First-principles data

Formula; Space group; System; Method; Remark; Result
β-Ga2O3; C2/m, monoclinic; C on the O site, threefold-coordinated O site with two tetrahedral Ga neighbors, neutral charge state, C relaxed off-center, defect concentration 1×10²⁰ cm⁻³, directionally averaged; r2SCAN + T-matrix and Boltzmann transport; this method missed its lab check; "lattice thermal conductivity at 300 K (with only the defect's mass change) 18.7 W/(m K); lattice thermal conductivity at 300 K (with only the defect's force-constant change) 16.6 W/(m K)"
ZB GaAs; -; Ta on the Ga site, charge state 0, 2 unpaired spins, defect concentration 1e20 cm⁻³; r2SCAN + T-matrix and Boltzmann transport; "this method missed its lab check; leaves out scattering by the defect's spin or reorientation"; "lattice thermal conductivity at 300 K (free paths limited by boundaries to 20 nm) 5.85 W/(m K); lattice thermal conductivity at 300 K (free paths limited by boundaries to 100 nm) 11.4 W/(m K); lattice thermal conductivity at 300 K (free paths limited by boundaries to 1000 nm) 18.8 W/(m K)"
alpha-Al2O3; R-3c; interstitial Zn, charge +2, no free-carrier scattering, 1e20 defects/cm³, averaged over directions; r2SCAN + T-matrix and Boltzmann transport; "this method missed its lab check on dopants that give free carriers; the defect's scattering is probably a little low"; "lattice thermal conductivity at 300 K (free paths limited by boundaries to 20 nm) 10.4 W/(m K); lattice thermal conductivity at 300 K (free paths limited by boundaries to 100 nm) 16.3 W/(m K); lattice thermal conductivity at 300 K (free paths limited by boundaries to 1000 nm) 24.0 W/(m K)"
4H-SiC; -; Zn on the C site, 4H polytype, C(h) site, q = -1, 1 unpaired electron, no phonon-carrier scattering, defect concentration 1×10²⁰ cm⁻³, directionally averaged; HSE06 (partly with r2SCAN force constants) + T-matrix and Boltzmann transport; "the same calculation in r2SCAN missed its lab check on dopants that give free carriers; the defect's scattering is probably a little low; leaves out scattering by the defect's spin or reorientation; rough, as its electronic state depends on the k-points"; lattice thermal conductivity at 300 K (with only the defect's force-constant change) 116 W/(m K)
ZnInGaO4; R3m; W on Zn's site, ordered model, charge +4, no free-carrier scattering, averaged over directions; r2SCAN + T-matrix and Boltzmann transport; "this method missed its lab check on dopants that give free carriers; the defect's scattering is probably a little low; the real, disordered material conducts heat much less well"; "lattice thermal conductivity at 300 K (1e17 defects/cm³) 24.7 W/(m K); lattice thermal conductivity at 300 K (1e18 defects/cm³) 24.4 W/(m K); lattice thermal conductivity at 300 K (1e19 defects/cm³) 22.3 W/(m K); lattice thermal conductivity at 300 K (1e20 defects/cm³) 15.1 W/(m K); lattice thermal conductivity at 300 K (1e21 defects/cm³) 7.29 W/(m K)"
c-In2O3; -; Hf on the In site, In position of site symmetry C2, defect charge +1, defect density 1E20/cm³, electron-phonon scattering not included; PBEsol (partly with r2SCAN force constants) + T-matrix and Boltzmann transport; "the same calculation in r2SCAN missed its lab check on dopants that give free carriers; the defect's scattering is probably a little low"; lattice thermal conductivity at 300 K (with only the defect's force-constant change) 12.5 W/(m K)
cubic InP; F-43m, cubic; phosphorus vacancies, +1 charge state, excluding phonon scattering by free carriers; PBEsol (partly with r2SCAN force constants) + T-matrix and Boltzmann transport; "the same calculation in r2SCAN missed its lab check on dopants that give free carriers; the defect's scattering is probably a little low; rough, as it's largely extrapolated to long waves; a lower structure may have been missed; this charge state may not be the stable one; rough, as an atom is too loosely held to be harmonic"; lattice thermal conductivity at 300 K (1e21 defects/cm³) 3.65 W/(m K)
wurtzite GaN; P6_3mc, hexagonal; Y on the Ga site, charge state 0, defect concentration 1×10²⁰ cm⁻³, orientational average; r2SCAN + T-matrix and Boltzmann transport; this method missed its lab check; "lattice thermal conductivity at 300 K (with only the defect's mass change) 215 W/(m K); lattice thermal conductivity at 300 K (with only the defect's force-constant change) 133 W/(m K)"
zinc-blende InAs; F-43m, cubic; H at an interstitial site, defects of charge +1 at 1 × 10²⁰ cm⁻³, no scattering by free electrons or holes; PBEsol (partly with r2SCAN force constants) + T-matrix and Boltzmann transport; "the same calculation in r2SCAN missed its lab check on dopants that give free carriers; the defect's scattering is probably a little low; the host's gap nearly or wholly closes in this functional; rough, as an atom is too loosely held to be harmonic"; lattice thermal conductivity at 300 K (with only the defect's force-constant change, as if it had no mass) 10.3 W/(m K)
diamond (C); -; substitutional Cr atom, charge state 0, 2 unpaired spins, defect concentration 1e20 cm⁻³; r2SCAN + T-matrix and Boltzmann transport; "this method missed its lab check; leaves out scattering by the defect's spin or reorientation"; "lattice thermal conductivity at 300 K (free paths limited by boundaries to 20 nm) 61.9 W/(m K); lattice thermal conductivity at 300 K (free paths limited by boundaries to 100 nm) 163 W/(m K); lattice thermal conductivity at 300 K (free paths limited by boundaries to 1000 nm) 307 W/(m K)"
zinc-blende GeSi; -; Zn at an interstitial site, ordered structure, neutral charge state, defect concentration 1×10²⁰ cm⁻³; HSE06 (partly with r2SCAN force constants) + T-matrix and Boltzmann transport; "the same calculation in r2SCAN missed its lab check; from a small supercell, whose images affect the defect strongly; the real, disordered material conducts heat much less well"; lattice thermal conductivity at 300 K (with only the defect's force-constant change, as if it had no mass) 79.0 W/(m K)
B3 AlAs; -; C on the Al site, defects of charge +1 at 1 × 10²⁰ cm⁻³, no scattering by free electrons or holes; r2SCAN + T-matrix and Boltzmann transport; "this method missed its lab check on dopants that give free carriers; the defect's scattering is probably a little low"; "lattice thermal conductivity at 300 K (free paths limited by boundaries to 20 nm) 6.94 W/(m K); lattice thermal conductivity at 300 K (free paths limited by boundaries to 100 nm) 15.4 W/(m K); lattice thermal conductivity at 300 K (free paths limited by boundaries to 1000 nm) 31.8 W/(m K)"